Calculated properties

formula	space group	method	lowest optical phonon frequency at Γ (imaginary shown as negative) [cm-1]
Ag₂IrPd₅	P2/m	HSE06	56.61
AlIrRhZn	F4̄3m	SevenNet-l3i5 (machine-learned potential)	152.4